Computed values

r²SCAN on r²SCAN+rVV10 geometries predicts that a surface Rh atom (bonded to 9 Rh, and to Al of the adsorbate; level with the adsorbate-free surface's top heavy atom) beside reacted AlHMe2 (split into C2H6Al (on Rh) and H (on Rh)) on clean Rh(111) surface (coverage 1.01 per nm²) (remark: other products may be lower) has a ground-state partial charge on Rh from Bader analysis of -0.46 e and a final-state partial charge on Rh from Bader analysis, including the charge of the core hole of -0.49 e.